According to transition-state theory on r²SCAN on r²SCAN+rVV10 geometries, one H2 molecule in GeO₂ in the amorphous state (remark: not checked against measurements; a learned potential made the glass; uncertain by an order of magnitude or more; a real film may be far more permeable; in some cells one of the path's saddles is unconfirmed, so the barrier may be too low, or the top is approximate, as no saddle converged) has a decadic logarithm of the gas permeability coefficient in mol/(m s Pa), low-concentration limit, 25 °C, median of 5 model cells of -19.9, a decadic logarithm of the gas permeability coefficient in mol/(m s Pa), low-concentration limit, 200 °C, median of 5 model cells of -17.4 and a decadic logarithm of the gas permeability coefficient in mol/(m s Pa), low-concentration limit, 400 °C, median of 5 model cells of -16.1.
According to r²SCAN ΔSCF on HSE06 geometries, a Hf atom (bonded to 1 H at 1.86 Å and 6 O at 2.00 to 2.52 Å; bonded to the added H; 0.9 Å into the amorphous SiO2 from the SiO2/Hf0.5Zr0.5O2 interface nearest the channel's lower face) at interstitial H (charge -1; 1.8 Å into the amorphous SiO2 from the SiO2/Hf0.5Zr0.5O2 interface nearest the channel's lower face) in a stack of Hf₀.₅Zr₀.₅O₂/SiO₂/Si(001) (remark: atoms' shifts narrowly missed their lab check; one small model of the interface; a final state kept from drawing electrons into an empty level; the frozen core made Hf's shifts 21% too large in test molecules; includes this model's interface dipole) has a Hf 4f binding energy shift relative to the average inside the defect-free amorphous Hf₀.₅Zr₀.₅O₂ of -0.52 eV.
According to PBE0-D3(BJ)/SMD//B3LYP-D4 with no outer waters, the aqueous conversion of [Bi(C4H3O6)(H2O)3] (roughly octahedral, singlet, ligand bound by 1 alcohol O and 2 carboxyl O, protonated at alcohol O) to [Bi(C4H3O6)(H2O)4] (capped trigonal prismatic, singlet, ligand bound by 1 alcohol O and 2 carboxyl O, protonated at alcohol O) (balanced by liquid water; ligand, in any protonation state: L-tartrate) (remark: not checked against measurements) has a change in standard Gibbs free energy at 25 °C of 8.8 kJ/mol.
At the rev-vdW-DF2 level, the band of the antisymmetric deformation of SiH3 bonded to Si (2 modes per cell) at the reacting site after the step SiH3CH3(g) → SiH3* + CH3* (at the two atoms of one dimer (bare Si and bare Si)) on otherwise H-covered Si(001)-2×1 (2.4 nm² cell) (remark: not checked against measurements; the product may have lower forms) shows an infrared band strength per cell for out-of-plane polarisation of 2.3 km/mol.